Computed values

In vacancy in the vicinity of the a-In2O3/a-HfO2 interface, 3.0 Å from interface 1 on the amorphous In2O3 side | TASK (remark: one site in one model; the glass itself may hold the carrier; includes a wider rearrangement of the stack; the same calculation in HSE06 missed its lab check) | +1/-1 trap level above the valence band edge of amorphous In2O3 0.93 eV | -1/-3 trap level above the valence band edge of amorphous In2O3 1.21 eV